Simulation summary

Within optB86b-vdW, tetragonal LuOCl (P4/nmm) is found to have a volume of 15.9 Å³/atom. monoclinic NbVO3(OH) (Cc) was studied in r2SCAN+rVV10, where its volume equals 9.9 Å³/atom.